Simulation summary

1. CdSn2F6 (P-1): r2SCAN+rVV10 electrons per atom (filled shells, Cd 4d) 10, band centre from the valence band top (filled shells, Cd 4d) -6.82 eV, electrons per atom (filled shells, Sn 5s) 1.6, band centre from the valence band top (filled shells, Sn 5s) -3.38 eV, electrons per atom (filled shells, Sn 5p) 0.9, band centre from the valence band top (filled shells, Sn 5p) -3.40 eV
2. Y2MnPd9 (P4/mmm): r2SCAN meta-GGA elastic constant (C11) 185 GPa, elastic constant (C12) 119 GPa, elastic constant (C13) 123 GPa, elastic constant (C33) 185 GPa, elastic constant (C44) 73.7 GPa, elastic constant (C66) 69.4 GPa
3. Y$_{2}$InBi (Cmcm): r2SCAN+rVV10 plasma frequency 2.28 eV, rms Fermi velocity 3.45 ×10⁵ m/s, resistivity times mean free path 36.8 ×10⁻¹⁶ Ω m², lowest plasma frequency 1.47 eV, highest plasma frequency 2.77 eV, resistivity times mean free path along best axis 28.2 ×10⁻¹⁶ Ω m²
4. Sc11Mg9Ag4 (Cmmm): r2SCAN meta-GGA net moment 0.0 μB/atom
5. Ba8AgAu2N (Cmmm): r2SCAN meta-GGA mean Bader charge (Ba) 0.87 e, mean Bader charge (Ag) -1.72 e, mean Bader charge (Au) -1.67 e, mean Bader charge (N) -1.90 e
6. Mg$_{5}$Ir (C2/m): r2SCAN meta-GGA plasma frequency 4.80 eV, rms Fermi velocity 7.58 ×10⁵ m/s, resistivity times mean free path 17.2 ×10⁻¹⁶ Ω m², lowest plasma frequency 4.03 eV, highest plasma frequency 5.51 eV, resistivity times mean free path along best axis 13.4 ×10⁻¹⁶ Ω m²
7. Sr$_{3}$Fe$_{2}$ScO$_{9}$ (P$\bar{3}$m1): r2SCAN+U states at the Fermi level 0.16 per eV per atom
8. AgPdSbS$_{3}$ (P2$_{1}$2$_{1}$2$_{1}$): r2SCAN meta-GGA mean electron mass 1.30 m_e